Calculated properties

SCAN predicts that Sc3As2Se (P-3m1) (uniaxially strained by +1.5% along [11-20]) has a R(589 nm) of 32.72 %, a refractive index at 589 nm of 3.093, an optical constant k at λ = 589 nm of 1.279, a refractive index at 193 nm of 1.878 and an optical constant k at λ = 193 nm of 1.831. SCAN predicts that HgSn2Se3 (I4/mmm) has a R(589 nm) of 56.09 %, a refractive index at 589 nm of 3.688, an optical constant k at λ = 589 nm of 3.409, a refractive index at 193 nm of 1.009 and an optical constant k at λ = 193 nm of 1.583. DFT-PBEsol gives ScFeO3 (R-3c) (remark: doubtful) a R(589 nm) of 23.23 %, a refractive index at 589 nm of 2.007, an optical constant k at λ = 589 nm of 1.190, a refractive index at 193 nm of 2.192 and an optical constant k at λ = 193 nm of 1.559. BEEF-vdW gives CSe2 (P6_3/mmc) a R(589 nm) of 48.34 %, a refractive index at 589 nm of 4.101, an optical constant k at λ = 589 nm of 2.394, a refractive index at 193 nm of 0.437 and an optical constant k at λ = 193 nm of 2.219.